Calculated properties

Ca₆SrBaSe₈ [Imm2, no. 44] / r2SCAN0 (remark: doubtful: it includes the strain energy of another functional's geometry) / ΔH_mix relative to BaCa₃Se₄ (Imma) and SrCa₃Se₄ (Imma) 4.302 meV/atom